{"compound": "Zn3Ge", "space_group": "Pm-3m", "system": "on the lattice of Cu3Ge", "method": "r²SCAN", "bulk resistivity at room temperature [μΩ-cm]": 3.8}